ωB97M-V//ωB97X-D3(BJ) run on gas-phase dissociation RhCp(CO)(PF3) → RhCp(CO) + PF3 (remark: not checked against measurements; a ground state's spin is unsure) finished: energy required to break the bond at T = 0 K = 2.27 eV
r2SCAN-D4//ωB97X-D3(BJ) run on gas-phase dissociation Ti(vinyl)Cl3 → Ti(vinyl)Cl2 + Cl (remark: not checked against measurements) finished: energy required to break the bond at T = 0 K = 4.26 eV